DFT results

| Crystal | Symmetry | Case | Method | Remark | Result | observed |
|---|---|---|---|---|---|---|
| rhombohedral Cu2MoBr6 | #148 | +2.4% biaxial strain in the (0001) plane, other dimensions held | HSE06+D3(BJ) | - | net magnetic moment μ 0.22 μB/atom | - |
| 1T-VSe2 | #164 | - | PBEsol+DMFT | - | long-time d-shell moment in the paramagnet (maximum over sites) 0.635 μB; largest instantaneous d-shell magnetic moment 1.931 μB; quasiparticle mass renormalisation 1.622 | - |
| trigonal Al3NPAs | #156 | - | PET-OMAD-S (machine-learned potential) | - | frequency of the lowest Γ-point optical mode (negative values denote imaginary frequencies) 47.30 cm^-1 | - |
| monoclinic ordered Sc0.5Al0.5YN2 | #10 | - | MACE-MPA-0 (machine-learned potential) | without LO-TO splitting | top zone-centre optical mode 630 cm^-1 | - |
| orthorhombic ordered Ge0.5Si2.5C | #25 | +2.4% uniaxial strain along [100] | GFN1-xTB (tight binding) | - | volume per atom 16.3 A^3/atom | - |
| Ta2O5 | Pmmn | at 20 GPa | PBE0 | - | computed band gap 4.51 eV | Ta2O5 (phase not stated) at ambient pressure: band gap 4.2 eV (300 K) |
| tetragonal Ca2La4Sn2CN | #139 | - | GGA-PBEsol | - | heat of formation -0.77 eV per atom | - |
| Ti3GaAl2 | Cmmm | - | PET-OMAD-S (machine-learned potential) | - | compression modulus 112 GPa | - |
| orthorhombic ordered AlAs0.25Sb0.75 | #38 | at 2 GPa | DD-RSH-CAM | - | computed band gap 1.10 eV | - |
| monoclinic Ba2Cu3AgO4 | #12 | +1% uniaxial strain along [010] | r²SCAN | - | lattice parameter a 11.53 Å; lattice parameter b 5.732 Å; cell parameter along the c axis 5.863 Å; calculated density 6.188 g/cm³; mean nearest-neighbor separation 1.995 Å; shortest Ag–X distance (X in the first shell) 2.091 Å | - |
| tetragonal ordered Sn0.125Ge0.75Si0.125 | #82 | - | GGA-PBEsol | - | volume per atom 23.7 A^3/atom | - |
| rocksalt VN | - | - | PBEsol+SOC | - | density of electronic states g(E) within roughly 0.4 eV on either side of the Fermi level 0.830 states/eV per atom | - |